DFT results

Q: What does r²SCAN+SOC give for the (110) surface of PtAgCu2 [P4/mmm] (5.9 Å film) (remark: doubtful: it includes the strain energy of another functional's geometry)?
A: The surface formation energy is 1.6 J m-2.